Computed values

Formula	System	Method	Remark	Result
reaction N2H4* → 2 NH2* on Ir(111) precovered with 1.9 hfac per nm²	1.61 nm² cell, hfac: hexafluoroacetylacetonate	RPBE//rev-vdW-DF2	not checked against measurements; the layer rearranges into a higher form than its reference, and a lower one may exist	reaction energy relative to isolated adsorbed species, without coadsorbate interactions -0.37 eV
the reaction cyclo[CCH(O)CH2CH2CCHCHCH]* → CHCHCCH(O)CH2CH2CCH* on Rh(100)	-	RPBE//rev-vdW-DF2	not checked against measurements	reaction energy relative to isolated adsorbed species, without coadsorbate interactions -0.47 eV
CH$_2$NH(a) → CH$_2$(a) + NH(a), Ti$_5$Si$_3$(0001), Si/Ti termination	-	rev-vdW-DF2	not checked against measurements; the program warned about an electronic state	reaction energy relative to isolated adsorbed species, without coadsorbate interactions -1.67 eV
PH$_2$* → PH* + H* on the Si-terminated Mo$_5$Si$_3$(110) surface	-	rev-vdW-DF2	not checked against measurements	reaction energy relative to isolated adsorbed species, without coadsorbate interactions 0.07 eV
surface dissociation step C$_2$H$_6$(ad) → 2 CH$_3$(ad) on platinum(111)	-	r²SCAN+rVV10//rev-vdW-DF2	not checked against measurements	reaction energy relative to isolated adsorbed species, without coadsorbate interactions -0.21 eV
hydroxylated α-cristobalite SiO$_2$(101) (single silanols, 4.9 OH/nm²)	reaction O-Al(iBu)2* + H → O-Al(iBu)* + isobutane (ligand's removal by a hydrogen atom; following O-H* + Al(iBu)3 → O-Al(iBu)2* + isobutane; the grafted Al is bonded to one O and one OH of the surface), 1.63 nm² cell	RPBE//r²SCAN+rVV10	not checked against measurements	ΔE from infinitely separated reactants to infinitely separated products -1.58 eV; ΔE (separated reactants → adsorbed products, before desorption) -1.39 eV; desorption energy E$_{des}$ of the gaseous product -0.19 eV
reaction Ru(acac)(CO)* → Ru(CO)* + acac* on Al/Ru-terminated RuAl(110)	acac: acetylacetonate	optB88-vdW//rev-vdW-DF2	this method puts whole depositions too far uphill	reaction energy relative to isolated adsorbed species, without coadsorbate interactions 0.42 eV
reaction Cu(acac)* → Cu* + acac* on Al/Cu-terminated η2-CuAl(001) (axes b < c < a)	acac: acetylacetonate	rev-vdW-DF2	this method puts whole depositions too far uphill	reaction energy relative to isolated adsorbed species, without coadsorbate interactions 0.08 eV
amorphous Na$_2$Si$_2$O$_5$ network	reaction Na-O + H2 → Na-H + H-O of one molecule with one Na-O bond, at one 2.23 Å bond picked as typical, with the attacked Na bonded to 5 O, and the leaving O to 1 Si and 3 Na at angles of 97°, 97° and 134° to the bond	r²SCAN+rVV10	this method missed its lab check on reaction energies; a learned potential made the glass; other bonds change too; the search is unsure in glasses with a metal; the attacked bond doesn't fully break	overall reaction energy from the free gas molecule and guest-free glass to the product (negative if downhill) 1.62 eV
surface reaction Si$_3$H$_8$* → SiH$_3$SiH$_2$* + SiH$_3$* over Si-terminated C54-phase TiSi$_2$(111) pre-covered by 1.7 adsorbed C$_6$H$_6$ per square nanometre	1.82 nm² cell	rev-vdW-DF2	not checked against measurements; a pose with a barely broken bond is lower; an adsorbed state may be short-lived; it may split as it lands	reaction energy relative to isolated adsorbed species, without coadsorbate interactions -0.59 eV
Ge(111) with one H on each top Ge atom	etch step (*Ge)GeF3 + F(g) → *Ge• + GeF4(g) (F• breaking the last Ge-Ge back bond), 1.25 nm² cell	RPBE//r²SCAN+rVV10	not checked against measurements	reaction energy from the separated reactants to the separated products, at the best site found -2.63 eV
fragmentation of adsorbed CH$_2$C(C)CH$_2$ into CH$_2$CC and CH$_2$ adspecies on Al-terminated NiAl(100)	-	r²SCAN+rVV10//rev-vdW-DF2	not checked against measurements	reaction energy relative to isolated adsorbed species, without coadsorbate interactions 0.14 eV
the reaction Ta(NH3)(Cp)* → Ta(NH3)* + (Cp)* on N-terminated ε-TaN(10-11)	-	RPBE//rev-vdW-DF2	this method puts whole depositions too far uphill	reaction energy relative to isolated adsorbed species, without coadsorbate interactions 0.63 eV
the reaction SiHOC(CH3)(CHC(CH3)(O))* → acac* + SiH* on Co/Si-terminated CoSi2(110)	acac: acetylacetonate	r²SCAN+rVV10//rev-vdW-DF2	not checked against measurements	reaction energy relative to isolated adsorbed species, without coadsorbate interactions -0.33 eV
the reaction Ru(dmpd)2* + O* → Ru(CH3C(CH)CHC(CH2)CH3)(dmpd)* + OH* on Ru(0001)	dmpd: 2,4-dimethylpentadienyl	rev-vdW-DF2	this method puts whole depositions too far uphill	reaction energy relative to isolated adsorbed species, without coadsorbate interactions -2.30 eV
elementary step SiH$_3$Br* → SiH$_2$Br* + H* on the Si-terminated (210) surface of HfSi (cell with b < c < a)	-	rev-vdW-DF2	not checked against measurements	reaction energy relative to isolated adsorbed species, without coadsorbate interactions 0.03 eV